Simulation summary

[LAK on r2SCAN geometries] amorphous Ga2O3, Ga atom (neighbours O at 1.86, 1.88, 1.99 and 2.02 Å; nearest metal Ga at 2.67 Å; 5.07 Å from the defect) with the most spin in its sphere at an O vacancy (charge +1; the missing O was bonded to 3 Ga; nearest metals Ga at 1.9 Å, Ga at 2.2 Å, Ga at 3.1 Å, Ga at 3.1 Å and Ga at 3.2 Å) (remark: not checked against measurements; a learned potential made the glass; the isotropic part lacks core polarization; this form is never the stable one in HSE06): ⁶⁹Ga isotropic hyperfine coupling constant = 949 MHz, smallest-magnitude ⁶⁹Ga A-tensor principal value = 898 MHz, ⁶⁹Ga HFC tensor principal value of intermediate magnitude = 900 MHz, principal value of A(⁶⁹Ga) with the largest magnitude = 1048 MHz
[TASK on r2SCAN geometries] BP (F-43m) with Te on 3.12% of the P sites (1.3×10²¹ cm⁻³), periodic array of neutral dopants, at the undoped r2SCAN lattice, no spin-orbit coupling (remark: the same calculation in HSE06 missed its lab check): optical mass for the same number of electrons added to the frozen bands of the undoped host = 0.387 m_e, rigid-band unscreened plasma energy of the pristine host at equal electron density = 2.19 eV
[RPBE//r2SCAN+rVV10] anatase-phase TiO2(101) after fluorination, with 5.2 nm⁻² terminal F and 5.2 nm⁻² bridging F, etch step *TiF + *O + HF(g) + H2O(g) → *TiF-F + *O-H + H2O(g), where F is shared with Ti (HF splitting its H-F bond over TiF and O, with H2O as the proton's relay), at a site with one Ti that starts bonded to O at 1.86, O at 1.93, O at 1.93, O at 1.96, O at 2.00 and F at 1.98 Å, 1.16 nm² cell (remark: not checked against measurements): total binding energy of the two coadsorbed reactants relative to the free molecules and surface (negative if bound) = -0.17 eV, reaction energy from separated reactants to separated products = 1.29 eV
[RPBE//rev-vdW-DF2] SiH4* → SiH3* + H* step on PtSi(011) with Si termination, axes b < a < c, and 6.3 Cl per nm² preadsorbed, lateral cell area: 1.58 nm² (remark: not checked against measurements; the surface itself rearranges): reaction energy with each species adsorbed separately = 0.35 eV
[transition-state theory on r2SCAN+rVV10] amorphous As2Se3, one CO molecule, at one cell's bottleneck, centred 1.31 Å from the nearest atom of the undisturbed glass, closest contact O to As 2.96 Å (remark: not checked against measurements; a learned potential made the glass; a lower path may be missing; uncertain by an order of magnitude or more; a real film may be far more permeable): log10(P in mol/m/s/Pa) for the given cell, dilute-gas regime, 25 °C = -30.2, log10(P in mol/m/s/Pa) for the given cell, dilute-gas regime, 200 °C = -24.7, log10(P in mol/m/s/Pa) for the given cell, dilute-gas regime, 400 °C = -21.9
[optB88-vdW//rev-vdW-DF2] SiHCl3* → SiHCl2* + Cl* over Si-terminated tetragonal WSi2(112) in the presence of 4.0 N(CH3)2 per nm², lateral cell area: 1.24 nm² (remark: not checked against measurements): reaction energy with each species adsorbed separately = -0.71 eV
[RPBE//rev-vdW-DF2] reaction Ir(C2H4)2(Cp)* → Ir(cyclo[CCHCHCHCH])(C2H4)2* + H* on Ir(211) precovered with 7.7 NH per nm², lateral cell area: 1.82 nm² (remark: an adsorbate's ring lies on the surface, and has nearly left its metal; the reactant is unbound in this method, so this means little; the top lies below the separated reactants or products): reaction barrier measured from the adsorbed reactant = -1.29 eV
[ωB97M-V/C-PCM//B3LYP-D4] solution-phase (water) cleavage of Ge-H in cluster Ge(GeH3)3-H representing Ge, by H2O aided by H3PO4, direct reaction in 1 M etchant without forming an adduct, 3 extra explicit solvent waters (remark: this method missed its lab check; ωB97M-V's barriers for Ge and SiGe are far above those from measured etch rates): ΔG‡ at 25 °C (maximum rise in G from the reactants or any prior minimum) = 174.3 kJ/mol, common logarithm of the transition-state theory (TST) rate per bond per second in 1 molar etchant at 25 °C = -17.7
[r²SCAN] hexagonal La2O3 (P-3m1), C on O's site, net spin 2 μB at charge 0 and 1 μB at charge -1 (remark: such values missed their lab check): emission linewidth at 0 K for electron capture by the 0 charge state = 0.40 eV
[LAK on r2SCAN geometries] amorphous InGaO_x (In/Ga = 1/5), Ga atom (bonded to 5 O; to 4 O without the defect; 2.58 Å from the defect) at interstitial H (charge -1; as a hydroxyl; nearest metals Ga at 2.5 Å, Ga at 2.5 Å, Ga at 2.6 Å, Ga at 2.6 Å and Ga at 2.9 Å) (remark: such values missed their lab check; a learned potential made the glass; metals trap two of the electrons, and in HSE06 such forms are almost never as stable as charge +1; includes a lasting rearrangement of the glass): gallium-71 quadrupolar coupling C_Q = -16.5 MHz
[r2SCAN ΔSCF on r2SCAN+rVV10 geometries] fluorinated wurtzite ZnO(10-10) (F coverage 11.9 nm⁻²), Cl atom (in Cl3Zr; bonded to Zr, and to Zn of the surface) of reacted ZrCl4 (split into Cl3F2Zr (with F2 from the slab, on O and Zn) and Cl (on Zn)), at a coverage of 0.75/nm² (remark: its lab check passed, but had no case like this; the surface is metastable, as it has a lower form; other products may be lower): Cl 2p3/2 binding energy (referenced to the vacuum level of the adsorbate-free surface, calibrated to one measured line) = 205.97 eV
[HSE06-D3(BJ)//r2SCAN+rVV10] fluorinated rutile SnO2(110) surface with F coverage of 9.3 nm⁻², reaction Sn(C2H5)* + 3 F* → Sn vacancy + SnF3(C2H5)(g) at a top Sn atom (originally bonded to 5 O and 1 F), A = 1.29 nm² per surface cell (remark: not checked against measurements; a state may be metastable; sensitive to the slab's thickness): desorption energy (E_des) of the etch product = 5.61 eV
[RPBE//rev-vdW-DF2] CH3 on the Si-terminated (111) surface of NiSi2 precovered with 15.6 Ni/nm², lateral cell area: 1.15 nm² (remark: the same calculation in rev-vdW-DF2 missed its lab check on clean surfaces): adsorption energy (negative values indicate binding) = -1.36 eV, coverage-induced change in adsorption energy from the clean surface (positive if weaker) = 0.92 eV
[binary-encounter-Bethe (BEB) theory on Hartree-Fock orbitals with an ωB97M-V threshold] gaseous OBr2, name: oxygen dibromide (remark: this method missed its lab check): maximum total electron ionization cross section σ_max = 8.92 Å²
[TASK on r2SCAN geometries] ZnSe (F-43m) with As on 1.56% of the Se sites (3.4×10²⁰ cm⁻³), periodic array of neutral dopants, at the undoped r2SCAN lattice, no spin-orbit coupling (remark: not checked against measurements; its carriers are neither clearly free nor bound): magnetic moment per dopant atom = 0.47 μB, atom-resolved magnetic moment M(As) = 0.08 μB, magnetic moment on the neighbours of As = 0.04 μB
[DD-PBE0 + transition-state theory with r2SCAN prefactors] interstitial H in amorphous In-Ga-Zn-O with an In:Ga:Zn atomic ratio of 4:2:3, realization no. 1 of the 168-atom cell (remark: a learned potential made the glass; the activation energy is too high, to judge by measurements): log10 of the diffusion pre-exponential factor D_0 in cm²/s, charge state +1, 100 to 400 °C = -0.2